Task: estimate the r2SCAN result for ScFe (R-3m).
Answer: site magnetic moment (max.) 2.54 μ_B, saturation magnetization 0.57 T, abs(P(EF)) 32 % and energy by which FM order is favored over the best competing order 28 meV per magnetic atom